HSE06 run on α-Si3N4 (space group P31c), interstitial As (remark: further charges may be stable) finished: E(0/−) - E_VBM = 3.41 eV, E_CBM - E(0/−) = 2.72 eV, E(−/2−) - E_VBM = 4.96 eV, E_CBM - E(−/2−) = 1.17 eV, E(2−/3−) - E_VBM = 5.10 eV, E_CBM - E(2−/3−) = 1.03 eV
r²SCAN run on CaCu5-type SrPt5 (10-10) surface, top layer half a layer of SrPt, then Pt finished: vertical relaxation of surface strontium (negative towards the centre of the slab) = -0.33 Å, vertical relaxation of surface platinum (negative towards the centre of the slab) = -0.15 Å
HSE06 run on baddeleyite-type hafnium(IV) oxide, complex of Ba substituting for Hf and Ta substituting for Hf (remark: the host may rearrange around Ba_Hf–Ta_Hf(+2); a lower state of Ba_Hf–Ta_Hf(+2) may be missing; the host may rearrange around Ba_Hf(+1); a lower state of Ba_Hf(+1) may be missing) finished: binding energy Eb (> 0 is attractive) for (Ba_Hf-Ta_Hf)²⁺ from Ba_Hf⁺ + Ta_Hf⁺ = 0.10 eV
r2SCAN+rVV10 run on LuNb6Cl18 (space group R-3), (10-11) surface, ending in Cl over 2 Cl finished: electron work function = 5.54 eV
r2SCAN with HSE06 band edges run on Ca3Al2N4 (space group C2/c), Al on Ca's site, site 4e at 0 0.1 0.25 finished: E(+/0) - E_VBM = 2.87 eV, E_CBM - E(+/0) = 0.88 eV, E(0/−) - E_VBM = 3.32 eV, E_CBM - E(0/−) = 0.43 eV
r²SCAN run on α-Na2MgPb (10-10) surface, top layer half a layer of Mg, then Na2Pb finished: electron work function = 2.89 eV
HSE06 run on Zr2ON2 (space group #1), C substituting for O, site 1a at 0.29 0.3 0.82 (remark: further charges may be stable) finished: E(4+/3+) - E_VBM = 0.97 eV, E_CBM - E(4+/3+) = 1.68 eV, E(3+/2+) - E_VBM = 1.31 eV, E_CBM - E(3+/2+) = 1.34 eV, E(2+/2−) - E_VBM = 1.50 eV, E_CBM - E(2+/2−) = 1.15 eV
r2SCAN with HSE06 band edges run on KGeH3 (space group P21/m), Ge vacancy, in equilibrium with the phases into which the crystal would decompose finished: defect formation energy at mid-gap = 0.78 eV
r2SCAN+rVV10 run on Nb3Te4 (space group #176), dilute solid solution of molybdenum (remark: it replaces Nb; with a chemical potential of -0.65 eV for the replaced atom) finished: dissolution energy from the elemental solute = 0.26 eV
HSE06 run on Ba4Nb2TeO12 (space group #160), vacancy on the Te sublattice finished: E(−/2−) - E_VBM = 2.54 eV, E_CBM - E(−/2−) = 1.89 eV, E(2−/4−) - E_VBM = 3.10 eV, E_CBM - E(2−/4−) = 1.33 eV, E(4−/6−) - E_VBM = 3.35 eV, E_CBM - E(4−/6−) = 1.09 eV
r²SCAN run on monoclinic KErW, Er_K + K_Er antisite pair, charge: 0 finished: E_f (close antisite pair) = 3.66 eV
r2SCAN+rVV10 run on potassium trichlorocadmate (001) surface (space group #62), top layer Cl, then K finished: vertical relaxation of surface chlorine (negative towards the centre of the slab) = -0.01 Å
r2SCAN+rVV10 run on PdSiSe3 (20-1) surface (space group #12), top layer Se, then Pd finished: vertical relaxation of surface selenium (negative towards the centre of the slab) = 0.01 Å
HSE06 run on SrYCuSe2S (001) surface (space group #63), top layer half a layer of SrCuS, then Se, from the bulk band edges finished: IP = 5.21 eV
r²SCAN run on Mn5SiB2 (space group #140), dilute solid solution of tin (remark: it replaces Si; with a chemical potential of -1.13 eV for the replaced atom) finished: dissolution energy from the elemental solute = 1.74 eV
HSE06 run on θ-aluminum(III) oxide (space group #12), complex of Hf substituting for Al and N substituting for O finished: E(−/2−) - E_VBM = 6.30 eV, E_CBM - E(−/2−) = 0.27 eV
r2SCAN+rVV10 with HSE06 band edges run on 1T-platinum disulphide, N substituting for S finished: unpaired electron count at charge 0 = 1, unpaired electron count at charge -1 = 0.00
r²SCAN run on tetragonal lanthanum carbide (110) surface, top layer LaC2, then LaC2 finished: direction-averaged surface stress (tensile positive) = 1.3 N/m
RPA+ on r2SCAN's orbitals run on zinc-blende gallium monophosphide, migration of the C interstitial, charge state +2 (remark: r2SCAN's gap at that k-point is only 0.47 eV in one structure, and the RPA is unsure at small gaps) finished: Em (3D) = 1.13 eV
HSE06 run on Ca2P2S6 (space group P21/c), interstitial H (remark: further charges may be stable) finished: E(+/−) - E_VBM = 2.38 eV, E_CBM - E(+/−) = 1.85 eV
DD-RSH-CAM run on Bi10Mo3O24 (space group #5), Nb substituting for Mo, site 4c at 0.13 0.96 0.93 finished: E(+/−) - E_VBM = 1.39 eV, E_CBM - E(+/−) = 3.19 eV
HSE06 run on Gd3Y13O24 (110) surface (space group #5), top layer YO3, then 2 Y, from the bulk band edges finished: CBM depth below vacuum = 0.21 eV
r²SCAN run on Hf2Cd (space group I4/mmm), (101) surface, ending in half a plane of Cd over Hf finished: vertical relaxation of surface cadmium (negative towards the centre of the slab) = -0.11 Å
r²SCAN run on 2H-tungsten(IV) sulfide, complex of Ta substituting for W and a vacancy on the W sublattice finished: binding energy Eb (> 0 is attractive) for (Ta_W-V_W)⁻ from Ta_W⁻ + V_W⁰ = 0.27 eV, binding energy Eb (> 0 is attractive) for (Ta_W-V_W)²⁻ from Ta_W⁻ + V_W⁻ = -0.15 eV